Simulation summary

compound	symmetry	case	functional	result
W2Co3Al	#123	-	DFT (PBEsol)	mean atomic volume 12.2 Å3/atom
PNO2F6	#12	under 0.5 GPa	r2SCAN+rVV10	computed band gap Eg 3.98 eV
PdAuCu3In	#156	-	RPA@r2SCAN	formation enthalpy -0.18 eV/atom
Ti2SnZrS8	#156	-	hybrid DFT (HSE06)	computed Eg (direct) 1.288 eV; hole effective mass mh* harmonically averaged over directions 0.958 mₑ